First-principles data

r²SCAN+rVV10 on rescaled PBEsol geometries run on RuAl (Pm-3m, no. 221), [011]-oriented step edge on the aluminum-terminated (100) face, unreconstructed, one layer high, from the vicinal (5 -1 1) surface with terraces 10.5 Å wide, third lowest-energy edge termination in PBEsol at midway chemical potentials, whose least coordinated atom is Al with 7 neighbours, with 1 fewer Al atom per period than the crystal and its terraces would have (remark: this method missed its lab check; run without spin, though a magnetic state lies lower) finished: E_step per period (μ halfway between the pure-element limits) = 2380 meV, step energy per unit length at chemical potentials midway between the pure-element limits = 564.5 meV/Å, ruthenium-rich step-edge formation energy per repeat (μ_Ru at its pure-element value) = 1679 meV, aluminum-rich step-edge formation energy per repeat (μ_Al at its pure-element value) = 3080 meV
LDA on rescaled PBEsol geometries run on Mo (Im-3m), step along [010] on the (100) surface, unreconstructed, one layer high, from the vicinal (301) surface with terraces 4.7 Å wide (remark: the same calculation in r2SCAN+rVV10 missed its lab check; not converged with the slab's thickness or the k-mesh) finished: ledge formation energy per edge repeat unit = 81 meV, step formation energy β per unit length = 26.1 meV/Å
LDA on rescaled PBEsol geometries run on CoSi2, open step along [11-2] on the (111) surface, fluorite structure, unreconstructed, terrace ending in a whole Si-Co-Si layer, one layer high, from the vicinal (375) surface with terraces 9.4 Å wide, third lowest-energy edge termination in PBEsol at midway chemical potentials, whose least coordinated atom is Co with 4 neighbours, with 1 fewer Si atom per period than the crystal and its terraces would have (remark: the same calculation in r2SCAN+rVV10 missed its lab check) finished: E_step per period (μ halfway between the pure-element limits) = 2343 meV, step energy per unit length at chemical potentials midway between the pure-element limits = 361.9 meV/Å, cobalt-rich step-edge formation energy per repeat (μ_Co at its pure-element value) = 1882 meV, silicon-rich step-edge formation energy per repeat (μ_Si at its pure-element value) = 2805 meV
DFT (PBEsol) run on NiAl (Pm-3m, no. 221), [011]-oriented step edge on the aluminum-terminated (100) face, from the stepped (6 -1 1) surface with 12.2 Å wide terraces, unreconstructed steps one layer high, edge termination most favoured by PBEsol at the middle of the chemical potential range, with 7-coordinate Al as its most undercoordinated atom, 1 Al missing per step period compared with the crystal and its terraces (remark: the same calculation in r2SCAN+rVV10 missed its lab check) finished: E_step per period (μ halfway between the pure-element limits) = 369 meV, step energy per unit length at chemical potentials midway between the pure-element limits = 91.2 meV/Å, nickel-rich step-edge formation energy per repeat (μ_Ni at its pure-element value) = -310 meV, aluminum-rich step-edge formation energy per repeat (μ_Al at its pure-element value) = 1049 meV
DFT (PBEsol) run on WSi2, [3-31]-oriented step edge on the (110) face, C11b structure, unreconstructed, one layer high, from the vicinal (4 3 -3) surface with terraces 7.9 Å wide (remark: the same calculation in r2SCAN+rVV10 missed its lab check) finished: ledge formation energy per edge repeat unit = 1076 meV, step formation energy β per unit length = 137.2 meV/Å
DFT (PBEsol) run on Ru (P63/mmc), step along [-12-10] (that of faces tilted towards (0001)) on the (10-11) surface, unreconstructed, terrace ending in a close pair of planes, one layer high, from the vicinal (20-23) surface with terraces 10.8 Å wide, lowest-energy edge termination in PBEsol, whose least coordinated atom is Ru with 7 neighbours (remark: the same calculation in r2SCAN+rVV10 missed its lab check; depends on the convention for the terraces' area, here their perpendicular projection) finished: ledge formation energy per edge repeat unit = 400 meV, step formation energy β per unit length = 148.8 meV/Å
RPBE on rescaled PBEsol geometries run on TiN (Fm-3m, no. 225), [011]-oriented step edge on the (100) face, unreconstructed single-layer step, vicinal (5 -1 1) surface, terrace width 7.4 Å, most stable edge termination in PBEsol at mid-range chemical potentials, lowest-coordinated atom 3-fold N, excess of 0.5 N atoms per period relative to bulk plus terraces (remark: the same calculation in r2SCAN+rVV10 missed its lab check) finished: E_step per period (μ halfway between the pure-element limits) = 899 meV, step energy per unit length at chemical potentials midway between the pure-element limits = 296.9 meV/Å, titanium-rich step-edge formation energy per repeat (μ_Ti at its pure-element value) = 1666 meV, nitrogen-rich step-edge formation energy per repeat (μ_N at its pure-element value) = 132 meV
RPBE on rescaled PBEsol geometries run on Cu (Fm-3m, no. 225), [011]-oriented step edge on the (100) face, non-reconstructed (7 -1 1) vicinal slab, 1 ML step height, 8.8 Å terrace width (remark: the same calculation in r2SCAN+rVV10 missed its lab check) finished: ledge formation energy per edge repeat unit = 126 meV, step formation energy β per unit length = 48.3 meV/Å
DFT (PBEsol) run on MoSi2, step along [1-11] on the (110) surface, C11b structure, unreconstructed, one layer high, from the vicinal (3 2 -1) surface with terraces 9.8 Å wide, third lowest-energy edge termination in PBEsol at midway chemical potentials, whose least coordinated atom is Mo with 5 neighbours, with 1 fewer Si atom per period than the crystal and its terraces would have (remark: the same calculation in r2SCAN+rVV10 missed its lab check) finished: E_step per period (μ halfway between the pure-element limits) = 1664 meV, step energy per unit length at chemical potentials midway between the pure-element limits = 368.5 meV/Å, molybdenum-rich step-edge formation energy per repeat (μ_Mo at its pure-element value) = 1211 meV, silicon-rich step-edge formation energy per repeat (μ_Si at its pure-element value) = 2116 meV